Within DFT-r2SCAN, ZnYAsO in R-3m is found to have a bulk modulus of 98 GPa.
Hf4Bi4Ba3K5O24 in P-42m was studied in DFT-r2SCAN, where its bulk modulus equals 147 GPa.